First-principles data

HSE06+D3 run on NaCa2NTe (Imma, no. 74) finished: theoretical energy gap = 1.29 eV
HSE run on tetragonal SrSnO3 (I4/mcm, no. 140) finished: theoretical energy gap = 3.54 eV [experiment: SrSnO3 (Pnma): band gap 4.0 eV (approximate value)]
HSE run on Na2Ge2O5 (Ima2, no. 46) finished: theoretical energy gap = 2.16 eV
HSE run on GdAg15Al7[BO3(OH)](BO4)7 (P1, no. 1) finished: theoretical energy gap = 2.39 eV
HSE run on Ga27As25N2 (P1, no. 1) finished: theoretical energy gap = 0.85 eV
HSE run on InAl2As3 (Cmc2_1, no. 36) finished: theoretical energy gap = 2.08 eV
HSE run on Rb2Ba22Si8O39 (P4/m, no. 83) finished: theoretical energy gap = 2.09 eV
HSE run on Li2GeSe3 (P2_1/c, no. 14) finished: theoretical energy gap = 2.43 eV